| Crystal | Symmetry | Theory | Result |
|---|---|---|---|
| NaVS2 | R3m | HSE06 hybrid DFT | calculated least direct gap 1.68 eV |
| Cu2ZnSnTe2Se2 | C2 | HSE06 hybrid DFT | calculated least direct gap 0.60 eV; calculated band gap with spin-orbit coupling 0.46 eV; calculated least direct gap with spin-orbit coupling 0.46 eV |
| Cr2MgO8Pb | P-3m1, trigonal | HSE06 hybrid DFT | calculated least direct gap 3.64 eV; calculated band gap with spin-orbit coupling 3.43 eV; calculated least direct gap with spin-orbit coupling 3.46 eV |
| MnFe3(PO4)4 | Pm | HSE06 hybrid DFT | calculated least direct gap 2.90 eV |
| Mg2SeTe | Cm, monoclinic | HSE06 hybrid DFT | calculated least direct gap 3.06 eV; calculated band gap with spin-orbit coupling 2.89 eV; calculated least direct gap with spin-orbit coupling 2.89 eV |
| O6Pa2V | Pnnm, orthorhombic | HSE06 hybrid DFT | calculated least direct gap 1.93 eV; calculated band gap with spin-orbit coupling 1.68 eV |
| C14H20CoCuN4O12 | P-1, triclinic | HSE06 hybrid DFT | calculated least direct gap 2.52 eV |
| CoNi2O8V2 | Cmce, orthorhombic | HSE06 hybrid DFT | calculated least direct gap 3.35 eV |